formula; case; method; remark; Hf 4f7/2 BE shift from the substrate signal [eV]; Hf 4f7/2 XPS shift due to initial-state effects, measured from the substrate's own peak [eV]; ΔBE_final(Hf 4f7/2) vs. substrate peak [eV]
clean monoclinic HfO2(-111) surface; "surface Hf atom (bonded to 6 O, and to Se of the adsorbate; 1.3 Å below the adsorbate-free surface's top heavy atom; one of 2 alike) beside reacted H2Se (split into HSe (on Hf) and H (on O)), adsorption density 0.76 nm⁻²"; r2SCAN ΔSCF on r2SCAN+rVV10 geometries; "its lab check passed, but had no case like this; other products may be lower; less sure for a transition metal in a compound"; 0.00; 0.05; -0.05